Task: estimate the HISS result for a Si dangling bond (backed by three Si, a model of the Pb1 centre) near the interface of SiO2/Si(001) (model 3) (located in Si, interface 1 at a distance of 1.1 Å) (remark: one site in one model; the same calculation in HSE06 failed its lab check).
Answer: E_t − E_v (+1/0), Si 0.22 eV